DFT results

Crystal  Space group  System  Functional  Result
PtNi5Mg3  P6_322  (10-11) surface  r2SCAN  surface energy γ 1.77 J/m²
ScBi2YO8  P2/c  -  r²SCAN+rVV10  bulk elastic modulus 115 GPa